DFT results

r²SCAN+rVV10 run on Al₅CuS₈ (No. 216) finished: enthalpy of formation = -1.20 eV per atom
r²SCAN run on ordered MgHf₀.₅Ti₀.₅N₂ (No. 8) finished: V/N = 10.5 Å³ per atom
r²SCAN run on Co₃Ge₂S₂ (No. 166) finished: largest site-resolved magnetic moment = 0.41 Bohr magnetons, μ0M = 0.12 T, absolute DOS spin polarization at EF = 100 %, energy change from FM to the most stable non-FM ordering = 18 meV per magnetic atom
r²SCAN+rVV10 run on ordered GaSb₀.₂As₀.₈ (No. 4), (2 0 -1) surface plane finished: ionization potential = 5.04 eV
r²SCAN run on La6RuGa2 (P-62m), (0001) surface finished: surface energy σ = 0.82 J/m²
r²SCAN run on Al₁₄As₂₇Ga₁₃Ge₂ (No. 146), (11-20) surface plane (remark: may be polar) finished: surface energy σ = 1.06 J/m²
r²SCAN+rVV10 run on As₃Cs₂Sb₃Te (No. 2) finished: ρ_calc = 4.63 g/cm³, ΔE vs. competing phases = 96 meV/atom, atomisation energy per atom = 2.75 eV per atom
r²SCAN run on Al₁₃Ti₇ (No. 47) finished: V/N = 15.8 Å³ per atom